Q: What does rev-vdW-DF2 give for the reaction CH3C(CH2)OH* → CH3C(CH)OH* + H* on Mo(110) (remark: not checked against measurements)?
A: The reaction energy (each species adsorbed separately) is -0.57 eV.

Q: What does DD-PBE0 on HSE06 geometries give for As on Si's site in β-Si3N4 (P63/m) (charge -2, spin 1/2, about C1 symmetry, nucleus: As with 2 N at 1.88 to 1.91 Å, part of the defect and with the most spin) (remark: this charge is never the stable one; the isotropic part lacks core polarization)?
A: The isotropic ⁷⁵As hyperfine coupling a is 114 MHz and the axial ⁷⁵As hyperfine coupling b (A∥ = a + 2b) is 248 MHz.

Task: estimate the LAK result for YNiSi (Pnma) (r2SCAN structure, axes b < a < c).
Answer: mean Fermi velocity 4.00 ×10⁵ m/s

Task: estimate the r2SCAN molecular dynamics result for one impact of a neutral 14.3 eV Xe atom on bare Pt(111) (incident at 45° from the normal, on a line that passes 1.09 Å from Pt at the top and 1.00 Å from Pt at the top, slab at 0 K, depths below the host's highest atom, negative above it) (remark: one trajectory, not a mean).
Answer: depth of the projectile (at 1.3 fs) -4.33 Å, depth of the projectile (at 16.5 fs) -3.84 Å, depth of the projectile (at 30.6 fs) -3.37 Å, depth of the projectile (at 44.8 fs) -2.91 Å, depth of the projectile (at 59 fs) -2.46 Å and depth of the projectile (at 73.7 fs) -2.02 Å

Q: What does r2SCAN give for an O atom (bonded to 1 In and 3 Zn; 3.35 Å from the defect) at an O vacancy holding two H (charge 0; as two H on metals; the missing O was bonded to 1 In, 1 Ga and 2 Zn; nearest metals In at 1.9 Å, Zn at 2.4 Å, Zn at 2.4 Å, Ga at 2.7 Å and Zn at 3.4 Å) in amorphous oxide with a metal composition of In:Ga:Zn = 1:1:2 (remark: such values missed their lab check; a learned potential made the glass; includes a lasting rearrangement of the glass)?
A: The quadrupole coupling C_Q of ¹⁷O is -3.34 MHz and the field-gradient asymmetry η is 0.59.

Q: What does optB88-vdW//r2SCAN+rVV10 give for the reaction O-H* + CoCp2 → O-Co(C5H5)* + CpH (CoCp2 = bis(cyclopentadienyl)cobalt) at a full inhibitor layer of (dimethylamino)trimethylsilane (bound by SiMe3(NMe2) + H* → SiC3H9* + C2H7N; 2.8 per nm²), less one molecule per cell, on non-crystalline SiO₂ with 4.1 surface OH groups per square nanometer (surface cell area 1.45 nm²) (remark: not checked against measurements; one patch of a glass that a learned potential made; the slab has a lower form)?
A: The transition-state energy (relative to the separated reactants) is 0.62 eV, the activation barrier (from the adsorbed state) is 1.55 eV, the shift of the transition-state energy by the inhibitor (inhibited less uninhibited surface, each at its best site) is 0.87 eV, the reaction energy (from the separated reactants to the adsorbed products) is -0.09 eV and the reaction energy (from the separated reactants to the separated products) is 1.03 eV.

Q: What does transition-state theory on rev-vdW-DF2//r2SCAN+rVV10 give for the reaction OH* + Hacac → acac* + H2O (Hacac = acetylacetone (enol)) on non-crystalline HfO₂ with 6.7 surface OH groups per square nanometer (10 Pa gas pressure, 1.19 nm² cell) (remark: not checked against measurements; one patch of a glass that a learned potential made)?
A: The Arrhenius activation energy of desorption of the gaseous product (250 °C) is 0.50 eV and the log10 of the rate constant of desorption of the gaseous product in s⁻¹ (250 °C) is 11.5.

Q: What does DD-PBE0 give for interstitial H in amorphous In-Ga-Zn oxide (In:Ga:Zn = 3:1:2) (Fermi level at the conduction band minimum, against ½H2) (remark: a learned potential made the glass; not checked against measurements)?
A: The standard deviation over sites of the formation energy (charge +1) is 0.21 eV and the standard deviation over sites of the formation energy (charge -1, counting only the hydride at -1) is 0.33 eV.